Simulation summary

formula	system	functional	remark	ionization energy [eV]
PtSSe	sheet	rSCAN	doubtful	6.70
MoSSe	sheet, two layers, parallel, Se over S	PBE+D3(BJ)	doubtful	5.98
GeSb₂Se₄	ultrathin sheet	LDA	doubtful	5.75
BiSbSe₂Te	ultrathin sheet, parallel-stacked bilayer, Se on top of Se	HSEsol	doubtful	5.79
ordered In₀.₅Ga₀.₅S	ultrathin sheet	HSE	doubtful	7.09
PtSe₂	ultrathin sheet, two monolayers in the same orientation, selenium above platinum	r²SCAN	-	5.41
SbGaSe₂S	ultrathin sheet, parallel-stacked bilayer, Se on top of Se	PBE+D3	doubtful	5.33
BiSnSbS₄	ultrathin sheet	PBE0@PBE	doubtful	6.26
GaSe	ultrathin sheet, 180°-twisted bilayer, Se-on-Ga stacking	rVV10	-	5.62
Bi2SeTe2	sheet, two layers, turned 180°, Te over Te	PBE+D3(BJ)	-	5.16
ordered GaTe₀.₅Se₀.₅	ultrathin sheet, parallel-stacked bilayer with Se in the hollow position	HSE06@PBE	doubtful	5.16
WSeTe	sheet, two layers, turned 180°, Te over Se	HSE06@PBE	doubtful	5.44
GeSb₂S₄	ultrathin sheet	HSE	doubtful	5.26
Tl₂O	ultrathin sheet, two monolayers in the same orientation, thallium above oxygen	SCAN	-	5.00
WTe₂	ultrathin sheet, 180°-twisted bilayer with Te in the hollow position	GGA-PBE	-	4.68
In2SeS	sheet, two layers, turned 180°, Se over a hollow	HSE06@PBE	doubtful	6.42
InGaSe2	sheet, two layers, parallel, Se over Se	LDA	doubtful	5.95
BN	ultrathin sheet, 180°-twisted bilayer, N-on-B stacking	rev-vdW-DF2	-	6.02
ZnSnSe₂	ultrathin sheet, parallel-stacked bilayer, Se on top of Se	PBE+D3(BJ)	doubtful	6.15
InTe	sheet, two layers, parallel, Te over In	LDA	doubtful	5.17
GaS	ultrathin sheet, 180°-twisted bilayer with S in the hollow position	PBE+D3(BJ)	-	5.97
ZrS₂	ultrathin sheet	LDA	-	6.49
InS	ultrathin sheet, 180°-twisted bilayer with S in the hollow position	HSE06@PBE	-	6.52
SnS₂	ultrathin sheet, two monolayers in the same orientation, sulfur above tin	PBE+D3(BJ)	-	6.74